gaseous OsO3, name: osmium trioxide by binary-encounter-Bethe (BEB) theory on G0W0 levels//ωB97X-D3(BJ) (remark: not checked against measurements) => total EI cross section (12 eV) 0.0588 Å², total EI cross section (15 eV) 0.595 Å², total EI cross section (20 eV) 2.30 Å², total EI cross section (30 eV) 5.04 Å², total EI cross section (50 eV) 7.70 Å², total EI cross section (70 eV) 8.60 Å²